Calculations on Zn$_3$La$_4$Sb$_8$ (I-42m, no. 121) with r²SCAN+rVV10 yield a G of 35.7 GPa, an elastic modulus of 89.7 GPa, a Poisson's ratio of 0.26, a density ρ of 7.00 g cm⁻³, a bulk modulus −V(∂P/∂V) of 59.9 GPa and a universal anisotropy of 0.45.
With r²SCAN, we obtain for Pt$_2$CoSc$_3$ (Cmmm, no. 65) a G of 57.2 GPa, an elastic modulus of 150 GPa, a Poisson's ratio of 0.31, a density ρ of 9.45 g cm⁻³, a bulk modulus −V(∂P/∂V) of 134 GPa and a universal anisotropy of 0.09.